Relaxed structures from a DFT study of Al on Zn's site at the threading screw (c-type) dislocation in ZnO (P63mc)

They can include metastable forms and reference structures, such as a clean host or a free molecule. Learned potentials proposed many of the starting structures, and made any amorphous part.

Carriers that the clean core traps (336 O and 336 Zn atoms, charge +2, net moment 1.8 μB), relaxed in r2SCAN:
672
Lattice="17.7143 -19.567 2.6031 20.9673 19.567 -2.603 0 0 10.4225" pbc="T T T"
O 27.647 12.124 -1.489
O 18.045 12.107 -1.398
O 16.452 14.874 -1.387
O 21.231 12.128 -1.267
O 24.444 12.13 -1.298
O 19.614 14.962 -1.16
Zn 14.756 10.241 -1.063
O 22.835 14.953 -1.103
Zn 16.397 7.48 -0.854
Zn 27.696 10.242 -0.913
Zn 16.378 12.986 -0.854
Zn 26.088 7.434 -0.777
Zn 18.006 10.238 -0.792
O 21.214 17.767 -0.837
Zn 19.614 7.438 -0.669
Zn 21.229 10.246 -0.678
Zn 24.464 10.245 -0.718
Zn 26.085 13.043 -0.704
Zn 17.995 4.652 -0.578
Zn 22.854 7.442 -0.644
Zn 22.843 13.046 -0.597
Zn 19.606 13.056 -0.648
Zn 24.494 4.639 -0.535
Zn 21.238 4.652 -0.479
Zn 17.964 15.848 -0.548
Zn 21.216 15.839 -0.405
Zn 19.631 1.879 -0.233
Zn 22.877 1.872 -0.223
O 5.121 4.651 -0.109
O 32.293 1.889 0.012
Zn 24.445 -0.893 0.131
Zn 1.862 0.903 0.095
Zn 5.105 0.893 0.098
Zn 37.287 0.897 0.138
O 8.3 4.771 0.091
Zn 14.608 -0.888 0.197
Zn 8.305 0.848 0.201
O 9.765 2.128 0.183
O 34.026 4.656 0.229
Zn 27.644 -0.846 0.259
Zn 33.947 0.891 0.255
O 9.991 7.455 0.424
Zn 16.35 -3.663 0.524
Zn 6.719 3.668 0.505
O 11.457 -4.64 0.626
Zn 26.055 -3.666 0.558
O 11.643 4.644 0.612
O 11.597 10.257 0.57
O 30.976 -4.645 0.697
O 30.804 4.647 0.711
Zn 30.869 -1.543 0.831
Zn 11.535 1.543 0.764
O 13.214 7.464 0.791
Zn 13.133 -3.59 0.867
Zn 32.479 3.592 0.941
Zn 9.823 3.925 0.935
Zn 8.277 6.578 0.861
O 29.239 7.448 0.919
O 14.81 10.274 0.918
Zn 27.606 -6.575 0.95
Zn 29.156 -3.924 1.009
O 8.278 -4.611 1.097
O 13.438 1.995 1.094
O 14.833 4.694 1.142
O 16.427 7.468 1.125
O 27.629 10.246 1.066
O 16.399 13.11 1.12
Zn 11.564 -6.498 1.247
O 32.774 -1.993 1.16
O 9.953 -1.716 1.21
O 27.626 4.614 1.173
Zn 11.538 6.527 1.224
O 26.028 7.438 1.199
O 18.02 10.282 1.185
Zn 30.868 -6.521 1.329
O 29.297 1.718 1.28
O 19.614 7.438 1.309
O 22.826 7.442 1.337
O 21.219 10.271 1.301
O 24.427 10.272 1.261
O 19.612 13.106 1.331
O 26.034 13.093 1.277
Zn 9.948 -9.321 1.384
O 5.095 -4.614 1.405
O 17.995 4.608 1.402
O 24.441 4.615 1.448
Zn 30.916 6.497 1.354
Zn 13.14 9.337 1.388
O 22.821 13.09 1.381
O 17.986 15.927 1.43
Zn 9.97 -3.695 1.518
O 21.216 4.616 1.501
Zn 29.299 9.314 1.539
Zn 8.345 -6.513 1.617
O 6.705 -1.809 1.584
O 26.051 1.811 1.635
Zn 29.317 3.697 1.594
Zn 14.736 12.137 1.551
O 21.207 15.898 1.573
Zn 32.483 -3.827 1.74
O 3.488 -1.807 1.74
O 35.689 -1.766 1.718
O 16.353 1.769 1.668
O 19.593 1.804 1.749
Zn 13.147 3.832 1.664
Zn 27.692 6.511 1.711
Zn 14.757 6.586 1.658
Zn 16.369 9.348 1.705
O 22.834 1.807 1.759
Zn 26.06 9.31 1.802
Zn 17.971 12.143 1.834
Zn 27.66 12.082 1.75
Zn 16.31 14.962 1.808
Zn 17.976 6.518 1.904
Zn 19.596 9.323 1.889
Zn 22.832 9.324 1.926
Zn 24.446 12.123 1.933
Zn 6.751 -3.743 2.007
Zn 16.339 3.724 2
Zn 21.216 6.523 2.008
Zn 24.455 6.521 1.954
Zn 21.205 12.127 1.963
O 17.929 -0.993 2.088
O 21.205 -0.982 2.079
O 24.47 -0.986 2.12
O 1.861 0.984 2.078
O 5.128 0.986 2.086
O 37.268 0.998 2.122
Zn 26.092 3.743 2.065
Zn 19.564 14.934 2.074
Zn 22.821 14.914 2.126
Zn 3.498 -3.734 2.172
O 14.567 -1.044 2.229
O 8.354 1.01 2.201
Zn 19.589 3.732 2.179
Zn 22.838 3.733 2.194
O 27.694 -1.007 2.259
Zn 8.254 -0.928 2.286
Zn 11.053 -0.646 2.269
Zn 30.398 0.647 2.338
Zn 27.598 0.933 2.345
Zn 14.637 0.961 2.296
O 33.907 1.048 2.286
O 19.578 -14.916 2.437
O 19.579 -3.754 2.367
O 22.835 -3.753 2.39
Zn 5.113 -0.956 2.443
Zn 33.976 -0.958 2.356
Zn 21.182 17.697 2.385
O 16.31 -14.918 2.529
O 16.324 -3.753 2.503
O 26.087 -3.754 2.549
Zn 1.874 -0.947 2.489
Zn 37.307 -0.942 2.492
Zn 17.965 0.946 2.458
Zn 21.212 0.949 2.489
Zn 24.453 0.956 2.477
O 6.749 3.756 2.495
O 17.957 -12.134 2.629
O 21.206 -12.122 2.601
O 19.585 -9.327 2.638
O 17.966 -6.53 2.61
O 21.205 -6.529 2.556
O 24.423 -12.083 2.724
O 22.819 -9.31 2.673
O 24.456 -6.535 2.659
O 11.537 1.117 2.7
O 14.714 -12.116 2.818
O 16.35 -9.339 2.755
O 14.725 -6.57 2.819
Zn 19.573 -1.831 2.8
Zn 22.827 -1.829 2.822
O 30.874 -1.118 2.768
Zn 3.49 1.828 2.804
O 8.348 6.566 2.837
O 26.072 -9.337 2.865
O 27.678 -6.561 2.927
O 13.081 -3.793 2.856
Zn 16.3 -1.809 2.858
Zn 6.711 1.827 2.917
Zn 35.644 1.81 2.906
O 9.948 3.848 2.887
O 32.428 3.796 2.93
Zn 17.962 -15.882 3.011
Zn 21.198 -15.887 2.993
O 13.1 -9.319 3.019
O 29.281 -3.846 2.96
Zn 26.048 -1.824 2.965
O 9.99 9.317 3.022
O 11.467 -12.114 3.128
Zn 17.977 -4.625 3.122
Zn 21.201 -4.626 3.064
Zn 5.095 4.633 3.113
Zn 14.728 -15.901 3.182
Zn 19.59 -13.085 3.181
Zn 22.805 -13.084 3.232
Zn 19.596 -7.447 3.227
O 11.49 -6.506 3.228
Zn 24.427 -4.628 3.153
Zn 9.814 1.92 3.228
O 11.6 6.495 3.206
Zn 16.363 -13.09 3.286
Zn 17.99 -10.279 3.3
Zn 21.2 -10.264 3.264
Zn 22.807 -7.431 3.258
O 30.926 -6.492 3.312
Zn 14.778 -4.675 3.322
Zn 29.15 -1.917 3.295
O 30.846 6.509 3.336
Zn 24.398 -10.235 3.389
O 9.881 -9.31 3.362
Zn 16.394 -7.463 3.35
Zn 26.008 -7.461 3.449
Zn 13.199 -1.933 3.417
Zn 8.249 4.683 3.398
Zn 34.129 4.672 3.395
O 13.207 9.292 3.368
Zn 13.142 -13.072 3.537
Zn 14.768 -10.26 3.487
Zn 27.58 -4.675 3.471
O 9.77 -3.833 3.488
Zn 32.544 1.934 3.484
O 29.244 9.316 3.52
O 14.816 12.111 3.528
Zn 27.642 -10.241 3.647
Zn 13.166 -7.453 3.648
O 8.248 -6.545 3.597
O 13.14 3.586 3.632
O 29.122 3.835 3.565
O 14.789 6.457 3.633
Zn 9.924 7.449 3.642
O 32.47 -3.583 3.707
O 27.606 6.55 3.692
O 16.41 9.286 3.682
O 27.629 12.112 3.729
Zn 11.55 -10.264 3.796
Zn 29.247 -7.433 3.758
Zn 11.546 -4.626 3.823
O 26.02 9.324 3.781
Zn 11.54 10.259 3.804
O 18.021 12.117 3.81
O 16.429 14.949 3.781
Zn 30.805 -4.634 3.949
Zn 11.475 4.643 3.866
Zn 30.897 4.623 3.91
O 18.002 6.463 3.882
O 24.423 6.477 3.935
O 19.619 9.291 3.867
O 22.827 9.304 3.906
O 21.224 12.127 3.944
O 24.435 12.144 3.912
Zn 9.947 -7.456 4.013
O 6.676 -3.646 3.997
O 11.352 -1.367 3.984
O 16.372 3.644 3.977
O 21.217 6.479 3.986
Zn 13.125 7.442 4.038
O 30.701 1.365 4.054
O 26.029 3.647 4.054
Zn 29.303 7.449 4.134
Zn 14.752 10.245 4.149
O 19.612 14.95 4.057
O 22.837 14.957 4.107
O 3.46 -3.671 4.151
O 19.594 3.673 4.157
O 22.814 3.671 4.173
O 8.184 -0.796 4.266
O 14.613 0.84 4.296
O 27.532 0.794 4.326
Zn 14.692 4.611 4.337
Zn 27.683 10.231 4.307
Zn 16.362 13.053 4.32
Zn 8.269 -4.763 4.374
Zn 9.562 -2.143 4.362
Zn 32.114 -1.725 4.421
O 5.055 -0.876 4.422
O 33.947 -0.832 4.355
O 17.939 0.888 4.434
Zn 12.778 1.731 4.353
Zn 28.909 2.14 4.429
Zn 16.353 7.433 4.353
Zn 26.042 7.479 4.441
Zn 17.98 10.241 4.408
O 21.221 17.761 4.367
O 1.84 -0.888 4.468
O 37.271 -0.882 4.469
O 21.19 0.89 4.468
O 24.405 0.874 4.456
Zn 27.618 4.759 4.451
Zn 19.587 7.438 4.537
Zn 21.212 10.245 4.532
Zn 24.443 10.264 4.495
Zn 26.078 13.055 4.508
Zn 5.095 -4.653 4.63
Zn 17.944 4.638 4.635
Zn 22.828 7.449 4.569
Zn 19.594 13.043 4.561
Zn 22.833 13.051 4.615
Zn 21.202 4.655 4.731
Zn 24.442 4.652 4.675
Zn 17.962 15.825 4.673
O 16.352 -1.874 4.846
O 19.601 -1.875 4.782
O 22.866 -1.878 4.804
O 3.519 1.875 4.786
Zn 16.248 1.855 4.8
Zn 21.215 15.835 4.801
Zn 6.669 -1.872 4.904
O 26.162 -1.866 4.949
Zn 35.585 -1.849 4.85
O 6.817 1.862 4.901
O 35.689 1.882 4.895
O 17.955 -15.808 4.991
O 21.211 -15.815 4.974
O 21.227 -4.649 5.045
Zn 3.46 -1.878 4.977
Zn 19.559 1.874 4.97
Zn 22.805 1.877 4.996
Zn 26.013 1.871 4.956
O 17.97 -4.647 5.101
O 24.496 -4.647 5.137
O 5.152 4.642 5.096
O 14.701 -15.812 5.161
O 19.595 -13.035 5.16
O 22.835 -13.029 5.213
O 21.219 -10.236 5.244
O 19.6 -7.442 5.207
O 22.849 -7.431 5.238
O 29.483 -1.888 5.224
O 10.143 1.883 5.157
O 16.344 -13.035 5.265
O 17.986 -10.256 5.278
O 16.383 -7.481 5.328
O 14.791 -4.767 5.302
Zn 17.986 -0.89 5.31
Zn 21.229 -0.901 5.307
Zn 24.486 -0.896 5.349
Zn 1.887 0.903 5.307
Zn 5.145 0.894 5.315
Zn 37.327 0.896 5.343
Zn 17.951 -17.732 5.421
O 24.454 -10.225 5.366
O 26.092 -7.451 5.426
O 27.747 -4.657 5.44
O 13.327 -2.122 5.394
Zn 14.785 -0.844 5.411
Zn 8.488 0.888 5.405
O 8.408 4.65 5.367
O 34.134 4.781 5.376
O 13.108 -12.996 5.512
O 14.732 -10.228 5.465
Zn 27.827 -0.889 5.466
Zn 34.127 0.851 5.471
O 32.672 2.136 5.462
O 13.101 -7.45 5.632
Zn 19.606 -3.677 5.601
Zn 22.843 -3.683 5.619
O 10.004 7.444 5.622
Zn 19.588 -14.939 5.668
O 29.338 -7.457 5.738
Zn 16.371 -3.664 5.715
Zn 6.741 3.663 5.736
Zn 16.359 -14.943 5.767
Zn 21.202 -12.117 5.832
O 11.493 -10.25 5.778
Zn 17.998 -6.48 5.836
Zn 21.214 -6.479 5.79
O 11.449 -4.636 5.822
Zn 26.077 -3.664 5.791
O 11.633 4.641 5.838
O 11.599 10.246 5.784
Zn 17.991 -12.136 5.863
Zn 19.601 -9.301 5.87
Zn 22.811 -9.285 5.911
Zn 24.443 -6.475 5.895
O 30.968 -4.649 5.923
O 30.794 4.651 5.909
Zn 14.781 -12.11 6.038
Zn 24.397 -12.095 5.971
Zn 16.403 -9.332 5.989
O 9.877 -7.453 5.997
Zn 11.557 -1.54 5.976
Zn 30.904 1.548 6.044
O 13.202 7.44 6.014
Zn 26.038 -9.305 6.097
Zn 14.814 -6.576 6.069
Zn 27.663 -6.495 6.146
Zn 13.268 -3.922 6.145
Zn 9.957 3.588 6.078
Zn 8.332 6.494 6.056
O 29.23 7.476 6.117
O 14.81 10.248 6.127
Zn 13.164 -9.323 6.248
Zn 29.293 -3.59 6.153
Zn 32.614 3.931 6.221
O 9.654 -1.987 6.305
O 14.811 4.611 6.31
O 16.411 7.435 6.329
O 27.643 10.289 6.286
O 16.449 13.016 6.3
Zn 11.558 -12.126 6.37
Zn 11.553 -6.521 6.43
O 8.257 -4.686 6.35
O 13.136 1.717 6.425
O 29 1.995 6.373
O 27.605 4.698 6.427
O 26.017 7.475 6.419
O 18.03 10.236 6.386
O 32.475 -1.718 6.492
Zn 11.524 6.497 6.46
Zn 30.902 6.529 6.54
O 19.619 7.426 6.517
O 22.83 7.441 6.549
O 21.228 10.265 6.512
O 24.43 10.286 6.474
O 19.63 13.089 6.542
O 26.052 13.11 6.487
Zn 9.951 -9.327 6.591
Zn 30.856 -6.498 6.567
O 5.093 -4.601 6.611
O 17.996 4.612 6.618
Zn 13.141 9.316 6.597
O 22.836 13.093 6.593
Zn 13.118 3.696 6.73
O 21.225 4.612 6.712
O 24.444 4.611 6.655
Zn 14.754 12.114 6.743
O 18.026 15.92 6.663
Zn 32.454 -3.696 6.806
O 35.72 -1.811 6.846
O 16.384 1.81 6.797
Zn 14.744 6.511 6.831
Zn 29.307 9.339 6.752
O 21.24 15.897 6.781
Zn 8.333 -6.58 6.865
Zn 9.941 -3.827 6.873
O 6.736 -1.764 6.878
O 26.082 1.769 6.928
Zn 16.367 9.317 6.905
O 3.496 -1.8 6.959
O 19.603 1.808 6.952
O 22.845 1.802 6.977
Zn 29.287 3.832 6.951
Zn 27.682 6.587 6.96
Zn 26.07 9.349 7.021
Zn 18.013 12.082 7.046
Zn 17.976 6.521 7.113
Zn 19.612 9.305 7.101
Zn 22.844 9.323 7.138
Zn 24.468 12.138 7.145
Zn 16.439 14.806 7.06
Zn 6.75 -3.719 7.209
Zn 16.339 3.743 7.221
Zn 21.223 6.518 7.22
Zn 24.459 6.519 7.166
Zn 21.228 12.12 7.176
O 17.963 -0.983 7.298
O 21.23 -0.982 7.29
O 24.504 -0.997 7.333
O 1.883 0.984 7.29
O 5.16 0.998 7.299
O 37.3 0.987 7.332
Zn 26.095 3.723 7.266
Zn 19.614 14.914 7.283
Zn 22.855 14.916 7.339
O 17.969 -17.686 7.403
Zn 3.499 -3.729 7.388
O 14.735 -1.008 7.413
O 8.525 1.05 7.438
Zn 19.594 3.734 7.384
Zn 22.846 3.73 7.41
Zn 8.451 -0.956 7.505
O 27.864 -1.048 7.496
Zn 31.375 -0.646 7.549
Zn 12.034 0.648 7.482
Zn 14.835 0.93 7.498
O 34.077 1.009 7.472
O 19.6 -14.916 7.649
O 22.852 -3.759 7.599
O 19.599 -3.75 7.581
Zn 34.174 -0.93 7.556
Zn 27.795 0.96 7.566
Zn 21.252 17.692 7.604
O 16.341 -14.911 7.748
O 16.343 -3.752 7.706
Zn 37.318 -0.954 7.688
Zn 1.877 -0.947 7.7
Zn 5.124 -0.943 7.667
Zn 21.218 0.949 7.7
Zn 24.466 0.944 7.703
Zn 17.978 0.958 7.655
O 6.764 3.755 7.715
O 17.977 -12.129 7.842
O 21.225 -12.128 7.813
O 19.598 -9.329 7.85
O 17.979 -6.53 7.817
O 21.218 -6.535 7.768
O 26.104 -3.755 7.769
O 24.465 -12.127 7.946
O 22.838 -9.325 7.888
O 24.464 -6.534 7.873
O 11.551 -1.114 7.915
O 14.755 -12.069 8.016
O 16.369 -9.324 7.967
O 14.746 -6.559 8.046
Zn 19.602 -1.827 8.016
Zn 22.854 -1.835 8.029
O 30.898 1.118 7.98
Zn 3.516 1.833 8.011
O 8.362 6.569 8.032
O 26.079 -9.344 8.073
O 27.697 -6.573 8.121
O 13.142 -3.843 8.097
O 29.343 -3.795 8.142
Zn 16.379 -1.824 8.128
Zn 26.128 -1.809 8.117
Zn 6.79 1.81 8.068
O 10.01 3.794 8.067
Zn 17.983 -15.883 8.224
Zn 21.22 -15.887 8.203
O 13.106 -9.306 8.228
Zn 35.723 1.828 8.176
O 32.49 3.849 8.172
O 9.984 9.313 8.234
Zn 17.998 -4.628 8.323
Zn 21.22 -4.63 8.275
Zn 5.11 4.623 8.334
Zn 14.748 -15.897 8.373
Zn 19.605 -13.086 8.394
Zn 22.823 -13.094 8.447
O 11.481 -12.098 8.354
Zn 19.607 -7.449 8.438
O 11.491 -6.487 8.414
Zn 24.446 -4.626 8.375
Zn 13.275 -1.917 8.442
O 11.598 6.506 8.442
Zn 16.378 -13.081 8.493
Zn 18.002 -10.277 8.514
Zn 21.212 -10.269 8.476
Zn 22.821 -7.441 8.469
O 30.926 -6.51 8.547
Zn 32.62 1.921 8.506
Zn 8.311 4.673 8.534
O 30.844 6.498 8.522
Zn 24.42 -10.266 8.593
O 9.885 -9.282 8.573
Zn 16.415 -7.458 8.577
Zn 26.025 -7.462 8.645
Zn 14.841 -4.678 8.608
Zn 27.643 -4.672 8.606
Zn 9.89 1.934 8.629
O 13.207 9.305 8.577
Zn 14.785 -10.227 8.703
Zn 29.226 -1.932 8.693
O 13.32 3.834 8.701
Zn 34.19 4.681 8.682
O 29.249 9.301 8.731
O 14.827 12.103 8.726
Zn 13.196 -12.985 8.766
Zn 13.167 -7.439 8.85
O 8.3 -6.451 8.84
O 32.649 -3.836 8.777
O 9.949 -3.582 8.841
O 14.84 6.545 8.812
Zn 27.643 -10.259 8.855
O 29.3 3.586 8.918
O 27.659 6.462 8.934
Zn 9.921 7.447 8.863
O 16.43 9.318 8.886
Zn 11.552 -10.239 9.01
Zn 29.248 -7.445 8.978
Zn 11.542 4.624 9.037
O 26.043 9.295 8.998
Zn 11.536 10.249 9.013
Zn 11.614 -4.638 9.075
Zn 30.873 -4.623 9.121
O 18.023 6.474 9.095
O 24.446 6.466 9.144
O 19.637 9.288 9.081
O 22.839 9.298 9.117
Zn 9.966 -7.433 9.246
O 6.716 -3.64 9.187
O 11.739 1.367 9.199
O 16.413 3.647 9.211
O 26.07 3.644 9.244
Zn 30.964 4.641 9.16
O 21.238 6.476 9.198
Zn 13.141 7.451 9.23
O 31.072 -1.365 9.263
O 3.494 -3.669 9.367
O 19.63 3.672 9.364
O 22.851 3.671 9.388
Zn 29.32 7.438 9.365
Zn 8.396 -4.607 9.546
O 8.472 -0.833 9.505
O 34.239 -0.794 9.536
O 14.909 0.796 9.478
Zn 6.736 -7.425 9.56
Zn 32.864 -2.141 9.639
Zn 10.3 -1.729 9.564
O 5.149 -0.884 9.645
O 27.823 0.835 9.565
O 18.035 0.878 9.635
Zn 29.652 1.731 9.633
Zn 13.53 2.142 9.573
Zn 27.746 4.611 9.622
Zn 14.82 4.761 9.589
O 1.899 -0.888 9.679
O 37.365 -0.873 9.668
O 21.25 0.89 9.679
O 24.5 0.884 9.68
Zn 5.146 -4.634 9.844
Zn 6.839 -1.852 10.01
O 19.572 -1.874 9.998
O 22.836 -1.88 10.011
O 3.489 1.878 9.993
O 16.277 -1.861 10.112
O 26.083 -1.879 10.106
O 6.739 1.879 10.057
Zn 16.421 1.872 10.118
Zn 26.186 1.854 10.062
O 17.968 -15.811 10.205
O 21.221 -15.811 10.182
Zn 3.531 -1.871 10.18
Zn 35.758 -1.869 10.167
O 35.612 1.866 10.161
O 17.939 -4.641 10.306
O 21.206 -4.649 10.256
O 14.717 -15.81 10.364
O 19.592 -13.031 10.373
O 22.831 -13.039 10.425
O 19.58 -7.437 10.418
O 22.829 -7.437 10.447
O 24.464 -4.654 10.355
O 12.957 -1.883 10.37
O 16.345 -13.026 10.474
O 17.968 -10.239 10.493
O 21.208 -10.237 10.455
Zn 17.947 -0.893 10.527
Zn 21.205 -0.901 10.518
Zn 17.977 -17.735 10.636
O 24.437 -10.242 10.569
O 26.049 -7.493 10.624
O 16.34 -7.438 10.553
O 27.638 -4.776 10.587
O 14.684 -4.649 10.577
O 13.125 -13 10.742
O 14.727 -10.219 10.681
O 29.101 -2.13 10.671
O 13.085 -7.442 10.829
Zn 19.585 -3.679 10.81
Zn 22.821 -3.681 10.832
Zn 19.599 -14.935 10.879
Zn 16.376 -14.933 10.968
Zn 21.204 -12.119 11.044
O 11.491 -10.247 10.988
O 29.321 -7.46 10.961
Zn 21.2 -6.48 11
Zn 17.99 -12.123 11.073
Zn 19.594 -9.297 11.082
Zn 22.804 -9.291 11.117
Zn 17.983 -6.472 11.054
Zn 24.425 -6.484 11.099
Zn 24.403 -12.115 11.168
Zn 16.387 -9.298 11.202
O 9.886 -7.443 11.222
Zn 14.793 -12.096 11.264
Zn 26.017 -9.337 11.308
Zn 14.758 -6.495 11.266
Zn 13.158 -9.306 11.461
Zn 11.555 -12.124 11.571
O 17.939 -17.687 12.619
